{"compound": "bare Ag(111)", "system": "ordered monolayer of the phosphonic acid C6H7O3P (R-PO(OH)2 → RPO3H* + ½ H2, R = phenyl), 3.47 molecules per nm², 1 per cell", "method": "r2SCAN+rVV10 on rev-vdW-DF2 geometries", "remark": "this kind of calculation missed its lab check; such changes were mostly too negative", "change in work function after coating (Δφ) [eV]": -0.68}
{"compound": "unmodified aluminum (111)", "system": "ordered monolayer of the phosphonic acid C11H25O3P (R-PO(OH)2 → RPO3H* + ½ H2, R = undecyl), grafting density 4.84 molecules/nm², 1 per simulation cell", "method": "rev-vdW-DF2", "remark": "this kind of calculation missed its lab check; such changes were mostly too negative; a thicker slab binds a little more weakly", "change in work function after coating (Δφ) [eV]": -2.05}
{"compound": "bare GaN(10-10)", "system": "ordered monolayer of the sulfonic acid C4H10O3S (R-SO3H → RSO3* + H*, R = butyl, H* on a surface anion), 4.06 molecules per nm², 2 per cell", "method": "rev-vdW-DF2", "remark": "this kind of calculation missed its lab check; such changes were mostly too negative", "work function shift ΔΦ on coating (vacuum-level step, excluding band bending) [eV]": -0.59}
{"compound": "bare rutile SnO2(110)", "system": "ordered monolayer of the alcohol C4H10O (R-OH → RO* + H*, R = butyl, H* on a surface anion), grafting density 4.66 molecules/nm², 2 per simulation cell", "method": "BEEF-vdW on rev-vdW-DF2 geometries", "remark": "this kind of calculation missed its lab check; sensitive to the slab's thickness; such changes were mostly too negative; protons moved, so the layer isn't quite the equation's product", "work function shift ΔΦ on coating (vacuum-level step, excluding band bending) [eV]": -2.14}
{"compound": "bare rutile TiO2(110)", "system": "ordered monolayer of the alcohol C4H10O (R-OH → RO* + H*, R = butyl, H* on a surface anion), grafting density 2.61 molecules/nm², 1 per simulation cell", "method": "rev-vdW-DF2", "remark": "this kind of calculation missed its lab check; sensitive to the slab's thickness; such changes were mostly too negative", "work function shift ΔΦ on coating (vacuum-level step, excluding band bending) [eV]": -1.43}
{"compound": "unmodified platinum (111)", "system": "ordered monolayer of the sulfonic acid C18H38O3S (R-SO3H → RSO3* + ½ H2, R = octadecyl), grafting density 5 molecules/nm², 1 per simulation cell", "method": "rev-vdW-DF2", "remark": "this kind of calculation missed its lab check; such changes were mostly too negative; includes a rearrangement of the surface", "change in work function after coating (Δφ) [eV]": -2.43}
{"compound": "bare MgO(100) surface", "system": "ordered monolayer of the alcohol C18H38O (R-OH → RO* + H*, R = octadecyl, H* on a surface anion), grafting density 4.55 molecules/nm², 2 per simulation cell", "method": "r2SCAN+rVV10 on rev-vdW-DF2 geometries", "remark": "this kind of calculation missed its lab check; such changes were mostly too negative; protons moved, so the layer isn't quite the equation's product", "work function shift ΔΦ on coating (vacuum-level step, excluding band bending) [eV]": 0.08}
{"compound": "bare RuAl(110) surface", "system": "ordered monolayer of the thiol C11H25NS (R-SH → RS* + ½ H2, R = 11-aminoundecyl), grafting density 3.19 molecules/nm², 2 per simulation cell", "method": "optB88-vdW on rev-vdW-DF2 geometries", "remark": "this kind of calculation missed its lab check; r2SCAN+rVV10's magnetism here may be an artefact; such changes were mostly too negative; noisy by about 0.05 eV", "change in work function after coating (Δφ) [eV]": -0.97}
{"compound": "bare Au(111)", "system": "ordered monolayer of the carboxylic acid C7HF5O2 (R-COOH → RCOO* + ½ H2, R = pentafluorophenyl), 3.92 molecules per nm², 2 per cell", "method": "BEEF-vdW on rev-vdW-DF2 geometries", "remark": "this kind of calculation missed its lab check; such changes were mostly too negative; without the herringbone reconstruction", "change in work function after coating (Δφ) [eV]": 1.14}
{"compound": "bare Rh(111)", "system": "ordered monolayer of the thiol C11H24S (R-SH → RS* + ½ H2, R = undecyl), 5.36 molecules per nm², 1 per cell", "method": "r2SCAN+rVV10 on rev-vdW-DF2 geometries", "remark": "this kind of calculation missed its lab check; such changes were mostly too negative", "change in work function after coating (Δφ) [eV]": -1.97}
{"compound": "unmodified iridium (111)", "system": "ordered monolayer of the amine C8H19N (R-NH2 → RNH2*, R = octyl), grafting density 3.93 molecules/nm², 1 per simulation cell", "method": "BEEF-vdW on rev-vdW-DF2 geometries", "remark": "this kind of calculation missed its lab check; such changes were mostly too negative", "change in work function after coating (Δφ) [eV]": -3.05}
{"compound": "unpassivated (10-10) face of wurtzite ZnO", "system": "ordered monolayer of the thiol C6HF5S (R-SH → RS* + H*, R = pentafluorophenyl, H* on a surface anion), grafting density 2.39 molecules/nm², 2 per simulation cell", "method": "BEEF-vdW on rev-vdW-DF2 geometries", "remark": "this kind of calculation missed its lab check; such changes were mostly too negative", "work function shift ΔΦ on coating (vacuum-level step, excluding band bending) [eV]": 0.35}
{"compound": "bare Ni(111)", "system": "ordered monolayer of the carboxylic acid C13H10O2 (R-COOH → RCOO* + ½ H2, R = biphenyl-4-yl), 3.85 molecules per nm², 2 per cell", "method": "optB88-vdW on rev-vdW-DF2 geometries", "remark": "this kind of calculation missed its lab check; such changes were mostly too negative; noisy by about 0.05 eV", "change in work function after coating (Δφ) [eV]": -1.46}
{"compound": "Si(111), with one OH on each top Si atom", "system": "ordered monolayer of the silanetriol C10H7F17O3Si (O-H* + R-Si(OH)3 → O-Si(OH)2R* + H2O, R = 1H,1H,2H,2H-perfluorodecyl), grafting density 2.23 molecules/nm², 2 per simulation cell", "method": "optB88-vdW on rev-vdW-DF2 geometries", "remark": "this kind of calculation missed its lab check; such changes were mostly too negative; the silanes aren't cross-linked", "work function shift ΔΦ on coating (vacuum-level step, excluding band bending) [eV]": 0.55}